First-principles data

initially clean TiN(100) with 1.4 H atoms added per nm², recoil ejection of TiH from the surface, 8.95 eV of recoil energy imparted along the outward normal to the entire TiH moiety, attached via 5 Ti–N bonds with its Ti lying 1.75 Å beneath the topmost atom, 0.71 nm² simulation cell, 0 K, single run | r2SCAN molecular dynamics | kinetic energy of the TiH along the normal (at 119.8 fs): 0.51 eV | kinetic energy of the TiH along the normal (at 157.3 fs): 0.35 eV